| crystal | space group | theory | remark | energy of mixing from Cs2PdBiAs and Rb2PdBiAs in the Amm2 structure [meV/atom] |
|---|---|---|---|---|
| CsRbPdBiAs | Amm2 | DFT-r2SCAN | doubtful: it includes the strain energy of another functional's geometry | -1.574 |